DFT results

We ran RPBE on a single Si vacancy at the mixed Hf/Si-terminated HfSi(110) surface (FeB type) (ideal bulk-truncated surface) (remark: not checked against measurements; uses lower magnetic states in which it wasn't relaxed; another, rearranged cut of this plane is lower; this ideal face wouldn't be stable in equilibrium) and found that its E_f^eff at 300 °C (relative to stoichiometric bulk) is 2.08 eV.
When Ta on B's site in BN [F-43m] (charge +2) is calculated with r2SCAN, the isotropic on-site force constant of Ta is 53.1 eV/Å².
When an O vacancy holding one H in amorphous In-Ga oxide (In:Ga = 1:5) (charge +1, with H bonded to Ga at 1.72 Å, Ga at 1.87 Å, and 2.62 Å from the nearest O) is calculated with r2SCAN (remark: a learned potential made the glass; this method's wavenumbers just missed their lab check), the maximum harmonic vibrational wavenumber of H is 1400 cm^-1 and the Bader atomic charge of H is -0.50 e.
When the reaction O-H* + Ru(tmm)(CO)3 → O-Ru(CO)3(tmm·H)* (Ru(tmm)(CO)3 = tricarbonyl(trimethylenemethane)ruthenium) at a full inhibitor layer of (dimethylamino)trimethylsilane (bound by SiMe3(NMe2) + H* → SiC3H9* + C2H7N; 0.7 per nm²) on model SiOCH: methylated a-SiO₂, 2.8 Si-CH₃ nm⁻², 1.4 OH nm⁻² (1.45 nm² surface unit cell, gas-phase pressure of 10 Pa) is calculated with transition-state theory on ωB97M-V//r2SCAN+rVV10 (remark: not checked against measurements; one patch of a glass that a learned potential made; the product can fall back, so it assumes a further step that takes 1 s; the slab may have a lower form; with estimated vibrations), the lg(r_net / s⁻¹) per site, competing pathways excluded, T = 150 °C is -18.3, the lg(r_net / s⁻¹) per site, competing pathways excluded, T = 250 °C is -16.5 and the lg(r_net / s⁻¹) per site, competing pathways excluded, T = 350 °C is -16.1.
We ran RPBE on Pd at the Σ3 (112)[1-10] symmetric tilt grain boundary in bcc Mo (one solute atom per 0.73 nm²) (remark: the same calculation in r2SCAN missed its lab check) and found that its segregation energy at the preferred site with respect to the substitutional position in bulk Mo (negative = exothermic) is -0.48 eV.
We ran PBEsol on the Σ5 (310)[001] symmetric tilt grain boundary in rock-salt TaC (remark: not checked against measurements) and found that its separation energy is 2.51 J/m2.
We ran scalar-relativistic r2SCAN on the Mg–Ar pair (neutral atoms, isolated) (Φ = V/VC, with VC the bare-nucleus Coulomb repulsion, lowest electronic state found) (remark: not checked against measurements) and found that its Coulomb screening function at an internuclear distance of 0.4 Å is 0.136, its Coulomb screening function at an internuclear distance of 0.45 Å is 0.114, its Coulomb screening function at an internuclear distance of 0.5 Å is 0.0932, its Coulomb screening function at an internuclear distance of 0.6 Å is 0.0641, its Coulomb screening function at an internuclear distance of 0.7 Å is 0.0462 and its Coulomb screening function at an internuclear distance of 0.8 Å is 0.0349.
When the reaction [C5H7O2]* + MoCl5 → Cl* + [C5H7O2]MoCl4* at a full inhibitor layer of acetylacetone (enol) (bound by Hacac + OH* → C5H7O2* + H2O; 3.6 per nm²), less one molecule per cell, on amorphous Al₂O₃ with 7.2 OH/nm² (simulation cell cross-section 1.11 nm²) is calculated with HSE06-D3(BJ)//r2SCAN+rVV10 (remark: not checked against measurements; an unconfirmed saddle; its electronic state is in doubt; one patch of a glass that a learned potential made; the slab has a lower form), the transition-state energy relative to the separated reactants is 1.17 eV and the surface reaction barrier starting from the adsorbed state is 1.92 eV.
When an unsupported (010) nanosheet comprising 6 cationic layers of orthorhombic Pca21-HfO₂ (polar axis along c, 1 O per surface replaced by 2 F each, per 26 Å² cell) is calculated with r2SCAN+rVV10 (remark: not checked against measurements), the mean d(M–O_4c) at the surface is 2.19 Å and the Bader partial charge averaged over surface oxygen atoms bridging 4 cations is -1.35 e.
When OH(ads) on θ-phase CuAl₂(001), Al termination (cell cross-section 1.46 nm^2) is calculated with rev-vdW-DF2 (remark: not checked against measurements), the average formation energy per adsorbed species at 0.7 per square nanometre, relative to H₂O and H₂ in the gas phase is -1.49 eV.
We ran PBE0-D3(BJ)/SMD//B3LYP-D4 on the wet chemical oxidation of the Ge-Sn bond in GeSn (cluster model GeH₃-SnH₃) by HO₂⁻ in water (single-step oxidation in 1 M etchant, 3 extra water molecules treated explicitly) (remark: this method missed its lab check) and found that its overall free-energy barrier ΔG‡ (25 °C, largest climb from the reactants or any earlier minimum) is 96.7 kJ mol⁻¹ and its log10 k (Eyring, per bond, k in s⁻¹, 25 °C, 1 M etchant) is -4.1.
When a vacancy on the aluminum sublattice (V_Al) in w-AlN (total magnetic moment 2 μB for q = +1 and 3 μB for q = 0) is calculated with HISS (remark: may be a broken-symmetry spin state; such barriers missed their lab check, and real ones can be far lower), the classical hole trapping barrier from configuration-coordinate potential energy curves, defect charge 0 before capture is 0.25 eV and the Marcus barrier for valence-band hole capture by the 0 charge state is 0.36 eV.
When the gas-phase reaction Zn(OiPr)2 + NH3 → Zn(NH2)(OiPr) + iPrOH is calculated with ωB97M(2)//PBE0-D3(BJ) (remark: not checked against measurements; the saddle lies below the separated products; the reactants first form a complex; the barrier from the reactants' complex may be much higher), the Δ‡H (one step, 298 K, from separated reactants) is -0.3 kJ mol⁻¹.
When an unsupported (001) nanosheet comprising 6 cationic layers of orthorhombic Pca21-ZrO₂ (c is the polar axis, NH on O sites at 1 per 27 Å² on each surface, faces assigned from the as-cleaved polarization) is calculated with r2SCAN on r2SCAN+rVV10 geometries (remark: not checked against measurements; the film left that phase as it relaxed, and what it became depends on the search), the slab excess energy over the bulk crystal and isolated NH₃ and H₂O at 0 K, divided by the combined area of both faces is 2.131 J/m2 and the E − E_ref (ref.: bulk monoclinic P21/c with isolated NH₃ and H₂O at 0 K) is 641.7 meV per cation.
When the reaction Hf(NMe2)4 → C8H23HfN4* + H* (by C-H scission; Hf(NMe2)4 = tetrakis(dimethylamido)hafnium) at a full inhibitor layer of butyl(dimethylamino)dimethylsilane (bound by SiMe2(nBu)(NMe2) → SiC8H20N* + ½ H2; 2.0 per nm²), less one molecule per cell, on bare (110) face of tungsten (1.48 nm² surface unit cell, gas-phase pressure of 10 Pa) is calculated with transition-state theory on rev-vdW-DF2//r2SCAN+rVV10 (remark: not checked against measurements; other bonds change too; with estimated vibrations), the log10 of the backward rate constant (s⁻¹) at 250 °C is 0.3.
When a shorted capacitor of polar (Pca21) Hf0.5Zr0.5O2 (001) between W(110) electrodes (8 cation planes thick, ordered alloy, bcc W strained to fit the film, abrupt single-domain model, polarization counted from cubic fluorite, with 1/2 O removed and 1/2 N added for each outermost cation at its top interface, polarized toward the top interface, at the interface that the polarization points toward) is calculated with r2SCAN+rVV10 (remark: not checked against measurements; the film reconstructed here), the density of atomic contacts across the interface between film-side N and electrode-side W is 11.4 per nm², the closest N(film)···W(electrode) contact is 2.01 Å, the average N–W contact length (N in the film, W in the electrode) is 2.16 Å, the density of atomic contacts across the interface between film-side O and electrode-side W is 3.8 per nm², the closest O(film)···W(electrode) contact is 2.05 Å and the average O–W contact length (O in the film, W in the electrode) is 2.10 Å.
When Al-doped rutile TiO₂ with 2 Al replacing Ti and 1 O vacancy per 8 formula units (single quasirandom supercell with Cm symmetry at zero stress, a ≤ b along the ideal rutile axes) is calculated with r2SCAN+rVV10 (remark: not checked against measurements), the a-axis lattice constant is 4.555 Å, the b is 4.555 Å, the c-axis lattice constant is 2.941 Å, the V/f.u. is 30.49 Å^3 and the max. cell-angle deviation from 90° is 2.1 deg.
We ran HSE06 on a Si dangling bond (backed by three Si, a centre of the Pb family) near the interface of SiO2 on Si(111) (0.9 Å into the Si from interface 2) (remark: one site in one model; this method failed its lab check) and found that its defect level for the vertical transition from charge +1 to 0, measured from the silicon valence band edge is 0.36 eV, its reorganization energy in the final charge state, q = +1 → 0 is 0.26 eV and its 1D configuration coordinate offset ΔQ, charge states +1/0 is 2.4 amu^½ Å.
When the gas-phase dissociation Si(OMe)3(OAc)⁺ → Si(OMe)2(OAc) + OCH3⁺ (rearranged) is calculated with ωB97M-V//ωB97X-D3(BJ) (remark: not checked against measurements), the 0 K dissociation energy is 2.80 eV.
When W_i within the layer of freestanding monolayer WS₂ (2H phase) under a biaxial tensile strain of 2% is calculated with HSE06 (remark: the same atoms are lower as another defect; such values missed their lab check), the charge-state transition level (+/0) referenced to the VBM is 0.16 eV, the donor ionization energy (+/0) is 1.71 eV and the CTL (+1/0) w.r.t. vacuum is -5.86 eV.
When Rh(CH₃)F₅ on Al/Rh-terminated RhAl(110) is calculated with optB88-vdW//rev-vdW-DF2 (remark: the same calculation in rev-vdW-DF2 missed its lab check; some starts fell apart, so it may be short-lived), the energy of formation from Rh(s), CH₄(g), HF(g) and H₂(g) is 0.55 eV.
We ran PBE0-D3(BJ)//ωB97X-D3(BJ) on an intermediate of the gas-phase reaction RuCp2 + Si(OH)3(Si(OH)3) → Ru(Si(OH)3)Cp + Si(OH)3(cyclo[CHCHCHCHCH]) (singlet, whose only reacting bonds are the old Ru-C and the new Ru-Si; second reactant: a molecular model of an oxygen vacancy, which is an Si-Si bond; surface modeled: silica) (remark: not checked against measurements) and found that its ΔH(298 K) relative to separated reactants is 10.5 kJ mol⁻¹.
When a single interstitial Zr atom in a-Ru₅₀Ta₅₀ (inserted into the largest voids, then relaxed, average over sites) is calculated with r2SCAN (remark: a learned potential made the glass), the electrons lost by Zr at the lowest-barrier hop's transition state (Bader analysis) is 1.26 e, the Bader atomic volume of Zr at the saddle point of the lowest-barrier jump is 14.0 Å^3, the local moment on the Zr atom at the top of the lowest migration barrier is 0.0 μ_B and the dNN(Zr) at the saddle point of the lowest-barrier hop is 2.55 Å.
When solid Zn(C10H23B2N2)2 (C10H23B2N2 has SMILES CB1[C-](C)B(C)N(C(C)C)N1C(C)C) (molecular crystal, SG P-1, 3 f.u./primitive cell, disordered structure treated as ordered) is calculated with r2SCAN-D4//rev-vdW-DF2 (remark: the same calculation in rev-vdW-DF2 missed its lab check on differences between like compounds), the sublimation energy excluding zero-point and thermal contributions is 124.3 kJ mol⁻¹, the ΔH_sub(298 K) estimated as ΔE_static − 2RT is 119.3 kJ mol⁻¹ and the D4 contribution to ΔE_sub (static) is 90.5 kJ mol⁻¹.
When (Gd,Ti):ZrO₂, tetragonal P42/nmc, 6.25% Gd plus 3.12% Ti cation-site substitution with compensating vacancies on 1.56% of O sites (fully relaxed Zr₂₉Gd₂TiO₆₃ supercell, one special quasi-random structure) is calculated with HSE06 on r2SCAN+rVV10 geometries (remark: the same calculation in r2SCAN+rVV10 missed its lab check), the ΔE vs. Pca2_1 is -9.6 meV per formula unit.
When the gas-phase reaction ReH(CO)5 → ReH(CO)4 + CO is calculated with ωB97M-V//PBE0-D3(BJ) (remark: not checked against measurements), the BDE_298 is 191.3 kJ mol⁻¹, the ΔGr at 298 K and 1 bar is 141 kJ mol⁻¹, the ΔGr at 500 K and 1 bar is 106 kJ mol⁻¹ and the ΔGr at 700 K and 1 bar is 70 kJ mol⁻¹.
We ran r2SCAN+rVV10//rev-vdW-DF2 on the reaction TaNF4* → TaF4* + N* on N-terminated ε-TaN(10-11) (remark: the same calculation in rev-vdW-DF2 missed its lab check; the saddle has no imaginary mode on a rigid slab; the barrier may be too low, as DFT didn't follow the whole path) and found that its transition-state energy relative to the adsorbed reactant is 1.50 eV.
When perovskite CaTiO₃ with 1 Al_Ti and 1 Ta_Ti substitutions in 8 formula units (lowest arrangement found, stress-free, space group P-1, pseudocubic axes a ≤ b ≤ c, single domain at 0 K and fixed strain) is calculated with r2SCAN+rVV10 with PBEsol's Born charges and ε∞ (remark: this method missed its lab check; r2SCAN+rVV10 overestimates undoped CaTiO3's permittivity), the secant permittivity along c between ±1 MV/cm is 118, the field-induced polarization at 1 MV/cm along the c axis is 10.40 μC cm⁻² and the charged energy density for a c-axis field of 1 MV/cm is 4.35 J/cm³.
We ran r2SCAN + a Boltzmann size-effect model on Rh2Si [Pnma] ((011) top surface, current along [100], single crystal with fully diffuse surfaces) (remark: not checked against measurements; its bulk resistivity comes from a calculation that missed its lab check) and found that its resistivity at 295 K for a film thickness of 5 nm is 77.1 micro-ohm cm, its resistivity at 295 K for a film thickness of 10 nm is 68.4 micro-ohm cm and its resistivity at 295 K for a film thickness of 20 nm is 64.1 micro-ohm cm.
We ran rev-vdW-DF2//r2SCAN+rVV10 on a rearranged fluorinated (10-10)-oriented wurtzite ZnO surface with F, after adsorption of 0.7 × 10¹⁴ HF molecules/cm² (1.34 nm^2 surface supercell) (remark: a rebuilt layer, which a real surface needn't reach) and found that its vacuum-level shift ΔE_vac from the unmodified surface, with the slab-interior potential as reference is -0.33 eV.
We ran LAK on r2SCAN geometries on an O atom (bonded to 3 In and 1 Zn; 3.62 Å from the defect) at an O vacancy (charge 0; the missing O was bonded to 1 In and 3 Zn; nearest metals In at 1.5 Å, Zn at 2.0 Å, Zn at 2.1 Å, Zn at 2.2 Å and Ga at 3.9 Å) in InGaZnO₄ in the amorphous state (remark: such values missed their lab check; a learned potential made the glass) and found that its ¹⁷O quadrupole coupling C_Q (eQV_zz/h) is -2.02 MHz.
We ran PBEsol ΔSCF on r2SCAN+rVV10 geometries on an O atom (in C5MoO5; bonded to C, and to Si of the surface) of reacted Mo(CO)6 (split into C5MoO5 (on Si) and CO (on Si)) on adsorbate-free Si(100) with buckled Si-Si dimers in a p(2×2) arrangement (surface coverage 0.85 nm⁻²) (remark: not checked against measurements; other products may be lower) and found that its core-level O 1s binding-energy shift (relative to O bonded to C in gaseous hexacarbonylmolybdenum) is -1.20 eV.